Computed values

crystal; space group; case; theory; remark; defect concentration nd that lowers κL by 10% at room temperature [per cm³]; defect concentration nd that lowers κL by 50% at room temperature [per cm³]
ZnInGaO4 (indium gallium zinc oxide); R3m; substitutional lead on the zinc site (Pb_Zn), ordered model, charge +2, no free-carrier scattering, averaged over directions; r2SCAN + T-matrix and Boltzmann transport; "this method missed its lab check on dopants that give free carriers; the defect's scattering is probably a little low; the real, disordered material conducts heat much less well"; 1.4e+19; 3.4e+20